formula  symmetry  functional  result
tetragonal Sr<sub>2</sub>CaAuN  P4/mmm  r2SCAN+rVV10  states at Fermi level with spin-orbit coupling 0.44 per eV per atom
Ti3Te  Pm-3m  r2SCAN meta-GGA  states at Fermi level with spin-orbit coupling 0.87 per eV per atom
trigonal Cs<sub>3</sub>Pb<sub>2</sub>Br<sub>9</sub>  P-3m1  r2SCAN+rVV10  states at Fermi level with spin-orbit coupling 0.08 per eV per atom
WPd2Pt2  C2/m  r2SCAN meta-GGA  states at Fermi level with spin-orbit coupling 0.69 per eV per atom
orthorhombic AuSn<sub>4</sub>Sb  Cmcm  r2SCAN meta-GGA  states at Fermi level with spin-orbit coupling 0.42 per eV per atom
Y2TaRu5Si2  P4/mbm  r2SCAN meta-GGA  states at Fermi level with spin-orbit coupling 0.29 per eV per atom; cohesive energy with spin-orbit coupling 6.28 eV/atom
orthorhombic ZrTa<sub>5</sub>Nb<sub>6</sub>  Immm  r2SCAN meta-GGA  states at Fermi level with spin-orbit coupling 1.44 per eV per atom; cohesive energy with spin-orbit coupling 6.74 eV/atom
orthorhombic MgTiAu<sub>4</sub>  Cmmm  r2SCAN meta-GGA  states at Fermi level with spin-orbit coupling 0.34 per eV per atom
tetragonal Tl<sub>2</sub>PbSn  P4mm  r2SCAN+rVV10  states at Fermi level with spin-orbit coupling 0.46 per eV per atom
tetragonal Ta<sub>3</sub>Ru<sub>4</sub>Ga  P4/mmm  r2SCAN meta-GGA  states at Fermi level with spin-orbit coupling 0.75 per eV per atom
cubic VMnIrZn  F-43m  r2SCAN meta-GGA  states at Fermi level with spin-orbit coupling 0.70 per eV per atom; cohesive energy with spin-orbit coupling 4.26 eV/atom
tetragonal HfAu<sub>4</sub>  I4/m  r2SCAN meta-GGA  states at Fermi level with spin-orbit coupling 0.21 per eV per atom